| Compound | Symmetry | System | Method | Remark | Change in total supercell magnetisation on introducing a vacancy [Bohr magnetons] |
|---|---|---|---|---|---|
| V₆Al₄MgLiO₁₆ | C222₁, no. 20 | Vac_O (q = 0) | r2SCAN | - | 0.00 |
| Pr3SmPd2Sn2O14 | C2/m | neutral O vacancy | r2SCAN | 4f moments left out | 0.00 |
| Nb₃SrCl₃F₆ | C2/m, no. 12 | V_Nb (q = 0) | r2SCAN | - | 0.11 |
| Ir₂MgO₆ | P321, no. 150 | V_O (q = 0) | r2SCAN | - | 2.52 |
| NaCa14B5N15 | P4/m | neutral N vacancy | r2SCAN | - | -0.80 |
| PbSn3O8 | P2/m | neutral O vacancy | r2SCAN+rVV10 | - | 0.00 |
| Ta2Ni3Pd3 | P4mm | neutral Ni vacancy | r2SCAN | - | 0.00 |
| Pt₄Hf₃ | R-3, no. 148 | V_Hf (q = 0) | r2SCAN | - | 0.00 |
| AuBa₃O₄ | Pmma, no. 51 | V_O (q = 0) | r2SCAN | - | 0.00 |
| BiSb₃Te₆ | R3m, no. 160 | V_Te (q = 0) | r2SCAN+rVV10 | - | 0.00 |
| W₁₁Li₉N₂₀ | C2/m, no. 12 | V_N (q = 0) | r2SCAN | - | 0.00 |
| Mo₃Li₂Se₄ | P1, no. 1 | V_Se (q = 0) | r2SCAN | - | 0.00 |